Computed values

1. protonolysis reaction RhCl3 + (CH3)3CNH2 → Rh((CH3)3CNH)Cl2 + HCl in the gas phase: PW6B95-D3(BJ)//ωB97X-D3(BJ) (remark: the same calculation in ωB97M-V missed its lab check on activation energies; the saddle lies below the separated products; a ground state's spin is unsure) activation enthalpy at 298 K relative to the separated reactants on the singlet surface -30.7 kJ/mol
2. formation of CH$_{3}$Si(CH$_{3}$)$_{2}$SiHCl$_{2}$ from SiH(CH$_{3}$)$_{3}$ and SiCl$_{2}$ via gas-phase insertion: CCSD(T)//ωB97X-D3(BJ) (remark: the same calculation in ωB97M-V missed its lab check on activation energies) activation enthalpy at 298 K relative to the separated reactants on the singlet surface 51.8 kJ/mol
3. gas-phase MeCp protonolysis Rh(MeCp)(1,3-cyclohexadiene) + CH$_{3}$CH$_{2}$OH → Rh(CH$_{3}$CH$_{2}$O)(1,3-cyclohexadiene) + MeCpH, MeCpH: 1-methylcyclopentadiene, chd: 1,3-cyclohexadiene: PW6B95-D3(BJ)//ωB97X-D3(BJ) (remark: the same calculation in ωB97M-V missed its lab check on activation energies; the saddle lies below the separated products) activation enthalpy at 298 K relative to the separated reactants on the singlet surface 135.3 kJ/mol
4. gas-phase protolysis Pt(MeCp)(CH3)(OH)2 + H2O → Pt(MeCp)(OH)3 + CH4: PBE0-D3(BJ)//ωB97X-D3(BJ) (remark: the same calculation in ωB97M-V missed its lab check on activation energies) activation enthalpy at 298 K relative to the separated reactants on the singlet surface 188.4 kJ/mol